Ti-decorated Σ5(001) twist GB in fcc-Ir, replacing Ir, 1.35 solute atoms per nm² by PBEsol + Landauer transport (remark: the same calculation in r2SCAN missed its lab check on pure metals' clean boundaries; may not be converged) -> solute-induced increase in specific grain boundary resistance 0.073 fΩ m², specific resistance 0.673 fΩ m², mean electron reflection probability 57.9 %, Landauer conductance per unit cross-sectional area 0.8597 ×10¹⁵ S/m²
amorphous oxide with a metal composition of In:Ga:Zn = 1:4:1, Ga atom (with a share of the trapped electrons; neighbours O at 1.86, 1.91 and 2.05 Å; nearest metal Zn at 2.39 Å; 3.89 Å from the defect) at an O vacancy holding one H (charge -1; as H on metal; the missing O was bonded to 1 In, 1 Ga and 2 Zn; nearest metals Zn at 1.9 Å, Zn at 2.0 Å, Ga at 2.2 Å, In at 2.2 Å and Ga at 3.4 Å) by LAK ΔSCF on r²SCAN geometries (remark: not checked against measurements; a learned potential made the glass; metals trap two of the electrons, and in HSE06 such forms are almost never as stable as charge +1; includes a lasting rearrangement of the glass; without the cell's charged background, about 0.2 eV higher per unit of positive charge) -> Ga 2p core-level binding energy shift relative to the Ga average in the defect-free film -0.53 eV
clean (0001) surface of cobalt, surface Co atom (bonded to 9 Co, and to C of the adsorbate; level with the adsorbate-free surface's top heavy atom) beside intact adsorbed RuCp2, adsorbate coverage of 1.19 per nm² by RPBE ΔSCF on r²SCAN+rVV10 geometries (remark: its lab check passed, but had no case like this; partly dissociated, with a bond stretched by over 18%; at best metastable, as a reacted form is lower; about the mean of a spin-split line) -> ΔBE(Co 2p3/2) vs. the substrate peak -0.20 eV
Ge-I, Mn interstitial, at the measured lattice, charge +1, spin 2, about C3v symmetry, nucleus: Ge with 4 Ge at 2.44 to 2.45 Å, 6.32 Å from the atom with the most spin, mean of 6 alike by HSE (remark: the isotropic part lacks core polarization) -> ⁷³Ge isotropic HF parameter a 1.41 MHz, ⁷³Ge axial hyperfine parameter b (defined by A∥ = a + 2b) -0.04 MHz
amorphous oxide with a metal composition of In:Ga:Zn = 3:2:1, In atom (neighbours O at 1.98, 2.09, 2.12, 2.20 and 2.29 Å; nearest metal Ga at 2.93 Å; 2.26 Å from the defect) at an O vacancy (charge +2; the missing O was bonded to 1 In, 2 Ga and 1 Zn; nearest metals In at 2.3 Å, Zn at 2.4 Å, Ga at 2.6 Å, Ga at 2.7 Å and Ga at 3.1 Å) by HSE06 ΔSCF on r²SCAN geometries (remark: not checked against measurements; a learned potential made the glass; without the cell's charged background, about 0.2 eV higher per unit of positive charge) -> In 3d core-level binding energy shift relative to the In average in the defect-free film 0.26 eV
CoCp2 adsorbed on bare bixbyite Y2O3(111), coverage 0.52 per nm², intact by r²SCAN+rVV10 (remark: partly dissociated, with a bond stretched by over 18%) -> net Bader charge of the adsorbate -0.17 e, vacuum level shift ΔE$_{vac}$ due to adsorption -0.12 eV, modulus of the adsorbate's Hirshfeld-projected spin magnetic moment 0.97 μB
uncovered amorphous InGaZnO$_4$, band of the antisymmetric deformation of CH3 bonded to Al (4 modes per cell) at the reacting site before the step AlMe2* → AlMe* + Me* (earlier: AlMe3 monomer dissociates at its bond to Me), computational cell 1.2 nm² in area by rev-vdW-DF2 (remark: not checked against measurements; one small patch, and a learned potential made the glass) -> surface-normal component of the infrared intensity per cell 3.9 km/mol
Si on C's site near the interface of SiO2 on 4H-SiC(1-100), 1.0 Å into the 4H-SiC from interface 2, at a site bonded to 4 Si by HSE (remark: one site in one model; this method missed its lab check) -> isotropic 29Si hyperfine splitting constant of the atom bearing the most spin density, in the +1 charge state -21.1 MHz
(In, P) co-doped anatase TiO$_2$ (1 In_Ti + 1 P_Ti in 16 f.u.), lowest-energy arrangement found, stress-free, space group Pm, axes of the ideal anatase cell with a ≤ b, single domain at 0 K, clamped strain by GGA-PBEsol (remark: the same calculation in r2SCAN+rVV10 missed its lab check; the cell is polar, so this may be a frozen ferroelectric's response) -> a-axis relative permittivity between −1 and +1 MV/cm 65.5, dielectric polarisation induced along a by a 1 MV cm⁻¹ field 5.71 μC/cm2, energy storage density at 1 MV/cm along the a axis 2.54 J/cm³
monoclinic HfO2 in P21/c, Zr on Hf's site next to interstitial Cu, charge -1 by r²SCAN -> Bader charge of one O atom 3.0 Å from the defect center -1.37 e, Bader charge of one O atom 3.1 Å from the defect center -1.35 e, Bader charge of one Hf atom 3.1 Å from the defect center 2.59 e, Bader charge of one O atom 3.2 Å from the defect center -1.30 e, mean QTAIM charge q(O) of 2 atoms 3.4 Å from the centre of the defect -1.36 e, Bader charge of one O atom 3.5 Å from the defect center -1.31 e
bare Ru(0001), Zn atom (bonded to 2 C, and to 2 Ru of the surface) of intact adsorbed ZnMe2, coverage 0.99 per nm² by PBEsol ΔSCF on r²SCAN+rVV10 geometries (remark: its lab check passed, but had no case like this; its calibration, in a metal, may not carry over; at best metastable, as a reacted form is lower) -> E$_B$(Zn 2p3/2) (E$_F$ = 0, calibrated to one experimental line) 1021.39 eV
gaseous CFI2, name: fluorodiiodomethyl radical by G0W0@ωB97X-D3(BJ)//ωB97X-D3(BJ) (remark: not checked against measurements) -> binding energy of occupied level 1, counted from the highest, with levels of like energy grouped 8.5 eV, binding energy of occupied level 2, counted from the highest, with levels of like energy grouped 9.9 eV, binding energy of occupied level 3, counted from the highest, with levels of like energy grouped 10.1 eV, binding energy of occupied level 4, counted from the highest, with levels of like energy grouped 10.4 eV, binding energy of occupied level 5, counted from the highest, with levels of like energy grouped 10.9 eV, binding energy of occupied level 6, counted from the highest, with levels of like energy grouped 11.1 eV
sapphire (Al$_2$O$_3$), N–Cu complex (N$_\text{O}$–Cu$_\text{i}$), charge +1, spin 1/2, about C1 symmetry, nucleus: O with 4 Al at 1.91 to 2.08 Å and 1 Cu at 1.96 Å, 1.96 Å from the atom with the most spin by HSE -> ¹⁷O A$_{iso}$ -30.7 MHz, uniaxial hyperfine constant b of the oxygen-17 nucleus (A∥ = a + 2b) -10.6 MHz, ¹⁷O nuclear quadrupole coupling e²Qq/h 2.19 MHz, asymmetry parameter of the electric-field-gradient (EFG) tensor 0.51, site spin magnetisation (Voronoi-cell integration) 0.054 electrons, site-projected net spin of s character (PAW sphere) 0.004 electrons
a-InZnO (In:Zn = 1:1), O atom (neighbours Zn at 1.95 Å (which has 4 O), Zn at 1.96 Å (4 O), In at 2.10 Å (3 O), In at 2.51 Å (5 O); 2.86 Å from the defect) at an O vacancy (charge 0; the missing O was bonded to 1 In and 2 Zn; nearest metals In at 1.2 Å, Zn at 1.8 Å, Zn at 1.8 Å, In at 3.4 Å and Zn at 3.5 Å), broadening width 1 eV, energies corrected to reproduce the experimental peak in ZnO by r²SCAN with half a core hole (remark: such values missed their lab check; a learned potential made the glass) -> O K-edge XAS peak position (5th of 5 peaks) 546.5 eV
reaction Ru(dmbd)(CO)3* → Ru(dmbd)(CO)2* + CO* on Al-terminated RuAl(100) precovered with 1.9 CH3CH(CH2)CH3 per nm², 1.61 nm² cell, dmbd: 2,3-dimethylbutadiene by RPBE//rev-vdW-DF2 (remark: the saddle has no imaginary mode on a rigid slab) -> ΔE$_{TS}$ relative to the clean surface (gas-phase reference for both) 0.06 eV
Ru2Al3 in I4/mmm, Os2Al3-type structure, in shear on (110) along [1-10], other stresses relaxed by GGA-PBEsol (remark: not checked against measurements) -> engineering shear strain at peak shear stress 17.5 %